DFT results

Calculations on an I-on-Te substitution (I_{Te}) in MgBeTe2 (I-42d) with the study of a defect in HSE06 (with r2SCAN+rVV10's lattice and size correction) yield a defect's donor level by HSE06, below the conduction-band bottom of 0.22 eV, a defect's acceptor level by HSE06, above the valence-band top of 2.65 eV and a defect's deepest level by HSE06, from the nearer band edge of 0.22 eV.

Calculations on a P interstitial defect (P_{i}) in WSeS (P-3m1) with the study of a defect in HSE06 (with r2SCAN+rVV10's lattice and size correction) yield a defect's donor level by HSE06, below the conduction-band bottom of 1.37 eV, a defect's acceptor level by HSE06, above the valence-band top of 0.36 eV and a defect's deepest level by HSE06, from the nearer band edge of 0.36 eV.

Calculations on an Ir-on-Zn substitution (Ir_{Zn}) in ZnBe2Se3 (Cc) with the study of a defect in HSE06 (with r2SCAN's lattice and size correction) yield a defect's donor level by HSE06, below the conduction-band bottom of 3.01 eV, a defect's acceptor level by HSE06, above the valence-band top of 2.24 eV and a defect's deepest level by HSE06, from the nearer band edge of 1.29 eV.

With a hydrogen-like model (on r2SCAN's band mass), we obtain for a Sn antisite on the Cd site (Sn_{Cd}) in CdIn2SnAs4 (I-42m) (remark: a hydrogen-like estimate) a defect's donor level by HSE06, below the conduction-band bottom of 0.00 eV and a defect's deepest level by HSE06, from the nearer band edge of 0.01 eV.

With the study of a defect in HSE06 (with r2SCAN's lattice and size correction), we obtain for Th on Ca's site in Ca3MoO6 (R-3) a defect's donor level by HSE06, below the conduction-band bottom of 0.80 eV and a defect's deepest level by HSE06, from the nearer band edge of 1.09 eV.

Calculations on Ge on In's site in InSbSe3 (Pnma) with the study of a defect in HSE06 (with r2SCAN's lattice and size correction) yield a defect's donor level by HSE06, below the conduction-band bottom of 0.49 eV, a defect's acceptor level by HSE06, above the valence-band top of 1.24 eV and a defect's deepest level by HSE06, from the nearer band edge of 0.49 eV.

Calculations on Cr on Al's site in Al2WO6 (P-31m) with the study of a defect in HSE06 (with r2SCAN's lattice and size correction) yield a defect's donor level by HSE06, below the conduction-band bottom of 2.75 eV, a defect's acceptor level by HSE06, above the valence-band top of 3.51 eV and a defect's deepest level by HSE06, from the nearer band edge of 1.10 eV.

Calculations on In on Sn's site in SnS2 (Fd-3m) with the study of a defect in HSE06 (with r2SCAN's lattice and size correction) yield a defect's donor level by HSE06, below the conduction-band bottom of 1.40 eV, a defect's acceptor level by HSE06, above the valence-band top of 0.76 eV and a defect's deepest level by HSE06, from the nearer band edge of 0.76 eV.

Calculations on a C-on-Al substitution (C_{Al}) in CdAlSbSe (R3m) with the study of a defect in HSE06 (with r2SCAN's lattice and size correction) yield a defect's donor level by HSE06, below the conduction-band bottom of 0.07 eV and a defect's deepest level by HSE06, from the nearer band edge of 0.07 eV.

Calculations on a native In interstitial (In_{i}) in InSiTe3 (P-31m) with a hydrogen-like model (on r2SCAN+rVV10's band mass) (remark: a hydrogen-like estimate) yield a defect's donor level by HSE06, below the conduction-band bottom of 0.02 eV.

With the study of a defect in HSE06 (with r2SCAN+rVV10's lattice and size correction), we obtain for a H interstitial defect (H_{i}) in B2C18O4F12 (P2_1/c) a defect's donor level by HSE06, below the conduction-band bottom of 1.02 eV, a defect's deepest level by HSE06, from the nearer band edge of 0.87 eV and a formation energy of interstitial H⁺ at the valence-band top, from H2 gas, by HSE06 of 0.62 eV.

With a hydrogen-like model (on r2SCAN+rVV10's band mass), we obtain for a Zr-on-Sb substitution (Zr_{Sb}) in BiSbTe3 (P2/m) (remark: a hydrogen-like estimate) a defect's donor level by HSE06, below the conduction-band bottom of 0.00 eV and a defect's deepest level by HSE06, from the nearer band edge of 0.00 eV.

Calculations on P on Ga's site in wurtzite GaN (P63mc) with a hydrogen-like model (on r2SCAN's band mass) (remark: a hydrogen-like estimate) yield a defect's donor level by HSE06, below the conduction-band bottom of 0.03 eV and a defect's deepest level by HSE06, from the nearer band edge of 0.11 eV.

Calculations on Cr on Si's site in 2H-SiC (P63mc) with the study of a defect in HSE06 (on r2SCAN's structures) yield a defect's donor level by HSE06, below the conduction-band bottom of 3.14 eV, a defect's acceptor level by HSE06, above the valence-band top of 2.32 eV and a defect's deepest level by HSE06, from the nearer band edge of 0.85 eV.

Calculations on Sc on Sr's site in SrIn2O4 (Pnma) with a hydrogen-like model (on r2SCAN's band mass) (remark: a hydrogen-like estimate) yield a defect's donor level by HSE06, below the conduction-band bottom of 0.02 eV and a defect's deepest level by HSE06, from the nearer band edge of 0.02 eV.

Calculations on a Se-on-Sn substitution (Se_{Sn}) in Zn2SnGeN4 (Pmn2_1) with the study of a defect in HSE06 (with r2SCAN's lattice and size correction) yield a defect's donor level by HSE06, below the conduction-band bottom of 0.58 eV and a defect's deepest level by HSE06, from the nearer band edge of 0.78 eV.